Computed values

formula, theory, remark, result
gas-phase reaction [ZnH(OiPr)]2 → 2 ZnH(OiPr), PBE0-D3(BJ), not checked against measurements, enthalpy change of dissociation at 298 K 160.9 kJ mol⁻¹; molar reaction entropy Δ_rS_m at 298 K and 1 bar 173 J/(mol K)
gas-phase reaction [GaFCl2]2 → 2 GaFCl2, CCSD(T)//PBE0-D3(BJ), -, enthalpy change of dissociation at 298 K 162.3 kJ mol⁻¹
gas-phase reaction [BH2(OiPr)]2 → 2 BH2(OiPr), r²SCAN-D4//PBE0-D3(BJ), not checked against measurements, enthalpy change of dissociation at 298 K 51.6 kJ mol⁻¹
gas-phase reaction [Zn(NEt2)2]2 → 2 Zn(NEt2)2, ωB97M-V//PBE0-D3(BJ), not checked against measurements, enthalpy change of dissociation at 298 K 143.5 kJ mol⁻¹; ΔG_rxn at 298 K and 1 bar 79 kJ mol⁻¹; ΔG_rxn at 500 K and 1 bar 36 kJ mol⁻¹; ΔG_rxn at 700 K and 1 bar -6 kJ mol⁻¹